DFT (r2SCAN) predicts that a (100) thin film of MoCo₂Pt (thickness ≈ 7 Å, Ir substituted for the outermost Co) (remark: doubtful) has a work function Φ of 5.12 eV.
hybrid DFT (HSE06) predicts that Te substituting for P in In3NP2 (I-4m2) (1 in 10) has a substitution energy E_sub of 0.66 eV.
DFT (PBEsol) gives a (100) thin film of YSc₂Sb₃ (roughly 8 Å in thickness, a {110} face of the cubic parent, outermost yttrium substituted with erbium) a density of states within about 0.2 eV of the Fermi energy of 0.936 states/eV per atom, a DOS spin polarization near E_F of -65.65 % and a maximum site-projected spin moment of 2.440 μB.
DFT (r2SCAN) gives Y₄Ni₄Ga (C2/m, monoclinic) a density of states within about 0.4 eV of the Fermi energy of 0.795 states/eV per atom.
DFT-LDA predicts that the point defect Sb_{Sn} (site 2 of 5) in Sn₅Ge₇ (Cm, monoclinic) (on 1 of 10 sublattice sites) has a density of states within about 0.4 eV of the Fermi energy of 0.203 states/eV per atom.
v2-sregTM gives the point defect V_{Po}⁰ in La₄PoTe₃ (Pm3̄m, cubic) (32-atom supercell) a density of states within about 0.4 eV of the Fermi energy of 0.745 states/eV per atom.
DFT (r2SCAN) predicts that the point defect Ti_{Al} in MoAl₁₂ (Im3̄, cubic) (8.33% Ti-doped) has a density of states within about 0.4 eV of the Fermi energy of 0.458 states/eV per atom.
DFT (r2SCAN) gives the point defect Sn_{Al} (next to 5 Al, 4 Ni, 4 Ru and 1 Ti) in TiRu₂NiAl₂ (P4mm, tetragonal) (on 1 of 8 sublattice sites) a substitution energy E_sub of 1.26 eV.
PET-OMat-S (machine-learned potential) predicts that In₆Ga₂NAs₇ (P1, triclinic) has a K_0 of 51 GPa.
r2SCAN+rVV10 predicts that Bi substituting for W in NbW2MoCo8 (P-4m2) (1 in 4) has a density of states within about 0.4 eV of the Fermi energy of 0.985 states/eV per atom, a DOS spin polarization near E_F of -37.64 %, a net spin magnetization integrated over the cell of 30.21 μB and a maximum site-projected spin moment of 1.900 μB.
PET-OMAD-S (machine-learned potential) gives ScAuCuGa (F4̄3m, cubic) a K_0 of 114 GPa.
mBEEF predicts that P substituting for S in NaHS (R3m) (1 in 12) has a net spin magnetization integrated over the cell of 1.001 μB and a maximum site-projected spin moment of 0.362 μB.
hybrid DFT (HSE06) predicts that the (001) face of ZnVO₃ (P1̄, triclinic) (10.0-Å-thick slab) has a conduction band minimum below the vacuum level of 3.73 eV.
DFT (PBEsol) gives the point defect Ga_{B} in β-NaBH₄ (P4₂/nmc, tetragonal) (on 1 of 8 sublattice sites) a calculated largest energy gap near the Fermi level of 5.254 eV and a calculated energy separation between the highest filled and lowest empty states of 5.254 eV.
DFT (r2SCAN) gives the (110) surface of TiPdNiGa (F-43m) (4.2 Å film) a work function Φ of 4.33 eV.
DFT (r2SCAN) gives the point defect Mn_{Pd} (11-fold site) in Pd₂Si (P31m, trigonal) (on 1 of 18 sublattice sites) a density of states within about 0.4 eV of the Fermi energy of 0.200 states/eV per atom, a DOS spin polarization near E_F of -19.62 %, a net spin magnetization integrated over the cell of 4.145 μB and a maximum site-projected spin moment of 4.102 μB.